| crystal | symmetry | case | method | remark | result |
|---|---|---|---|---|---|
| ScTiSbO6 | P-31c | Sb monovacancy | DD-RSH-CAM | - | (-2/-3) defect level above the top of the valence band 3.09 eV; (-2/-3) defect level below the bottom of the conduction band 2.69 eV; (-3/-5) defect level above the top of the valence band 3.19 eV; (-3/-5) defect level below the bottom of the conduction band 2.59 eV |
| SnSiSe3 | P21/c | Sn monovacancy | HSE06 | - | (+2/0) defect level above the top of the valence band 0.06 eV; (+2/0) defect level below the bottom of the conduction band 2.15 eV; (0/-2) defect level above the top of the valence band 0.64 eV; (0/-2) defect level below the bottom of the conduction band 1.57 eV |
| 4H-silicon carbide | P63mc | Li on the C site, Wyckoff position 2a (0, 0, 0.19) | HSE06 | further charges may be stable | (0/-1) defect level above the top of the valence band 2.19 eV; (0/-1) defect level below the bottom of the conduction band 0.96 eV |
| ordered Hg0.5Zn0.5Se | Pna21 | Se on the Hg site | r²SCAN+rVV10 with HSE06 band edges | - | (+2/+1) defect level above the top of the valence band 0.08 eV; (+2/+1) defect level below the bottom of the conduction band 0.99 eV; (+1/0) defect level above the top of the valence band 0.22 eV; (+1/0) defect level below the bottom of the conduction band 0.85 eV |
| CaGa2Se4 | Fddd | Se vacancy, site 32h at 0.0 0.25 0.66 | HSE06 | further charges may be stable | (+2/0) defect level above the top of the valence band 1.37 eV; (+2/0) defect level below the bottom of the conduction band 1.67 eV; (0/-1) defect level above the top of the valence band 2.41 eV; (0/-1) defect level below the bottom of the conduction band 0.62 eV; (-1/-2) defect level above the top of the valence band 2.50 eV; (-1/-2) defect level below the bottom of the conduction band 0.54 eV |
| Y4GeTe4 | C2/m | Y interstitial | HSE06 | further charges may be stable | (+3/+2) defect level above the top of the valence band 0.10 eV; (+3/+2) defect level below the bottom of the conduction band 0.07 eV; (+2/+1) defect level above the top of the valence band 0.14 eV; (+2/+1) defect level below the bottom of the conduction band 0.03 eV; (+1/0) defect level above the top of the valence band 0.17 eV; (+1/0) defect level below the bottom of the conduction band 0.00 eV |
| cinnabar-type mercury selenide | - | Hg on the Se site | r²SCAN+rVV10 with HSE06 band edges | - | (+2/+1) defect level above the top of the valence band 0.91 eV; (+2/+1) defect level below the bottom of the conduction band 0.52 eV; (+1/0) defect level above the top of the valence band 0.93 eV; (+1/0) defect level below the bottom of the conduction band 0.50 eV |
| Ca2BiGaO6 | P21/c | Ca monovacancy | r²SCAN with HSE06 band edges | - | (+4/+3) defect level above the top of the valence band 0.35 eV; (+4/+3) defect level below the bottom of the conduction band 2.39 eV; (+3/+2) defect level above the top of the valence band 0.42 eV; (+3/+2) defect level below the bottom of the conduction band 2.33 eV; (+2/-2) defect level above the top of the valence band 1.51 eV; (+2/-2) defect level below the bottom of the conduction band 1.23 eV |
| zinc-blende aluminum phosphide | F-43m | Al monovacancy | r²SCAN with HSE06 band edges | further charges may be stable | (+3/+1) defect level above the top of the valence band 0.75 eV; (+3/+1) defect level below the bottom of the conduction band 1.54 eV; (+1/-1) defect level above the top of the valence band 1.17 eV; (+1/-1) defect level below the bottom of the conduction band 1.12 eV; (-2/-3) defect level above the top of the valence band 2.08 eV; (-2/-3) defect level below the bottom of the conduction band 0.21 eV |
| Cs4Mg3H10 | Cmce | Cu on the Mg site, Wyckoff position 4a (0, 0, 0) | DD-RSH-CAM | further charges may be stable | (+3/+2) defect level above the top of the valence band 0.65 eV; (+3/+2) defect level below the bottom of the conduction band 5.00 eV; (+2/+1) defect level above the top of the valence band 2.10 eV; (+2/+1) defect level below the bottom of the conduction band 3.55 eV; (+1/0) defect level above the top of the valence band 2.71 eV; (+1/0) defect level below the bottom of the conduction band 2.93 eV |
| Ca2B6O11 (dicalcium hexaborate) | P21/c | Be on the B site, 4e Wyckoff site, (x, y, z) = (0.01, 0.25, 0.99) | r²SCAN with HSE06 band edges | further charges may be stable | (0/-1) defect level above the top of the valence band 2.20 eV; (0/-1) defect level below the bottom of the conduction band 5.32 eV |
| Au2(SeO3)2(SeO4) | Cmc21 | Au vacancy | r²SCAN+rVV10 with HSE06 band edges | - | (+1/-1) defect level above the top of the valence band 1.90 eV; (+1/-1) defect level below the bottom of the conduction band 0.77 eV |
| CaCu2S2 | P-3m1 | Cl on S's site | r²SCAN with HSE06 band edges | further charges may be stable | (+1/-1) defect level above the top of the valence band 2.38 eV; (+1/-1) defect level below the bottom of the conduction band 0.04 eV |
| Zn2TaN3 | Cmc21 | Ti on the Ta site | HSE06 | - | (+3/-1) defect level above the top of the valence band 0.52 eV; (+3/-1) defect level below the bottom of the conduction band 2.97 eV |
| In2AlAs3 | I-4m2 | Sn on In's site | DD-RSH-CAM | - | (+1/0) defect level above the top of the valence band 1.25 eV; (+1/0) defect level below the bottom of the conduction band 0.00 eV |
| AgZn2InS4 | I-42m | Al on the Zn site | HSE06 | - | (+1/0) defect level above the top of the valence band 2.15 eV; (+1/0) defect level below the bottom of the conduction band 0.03 eV |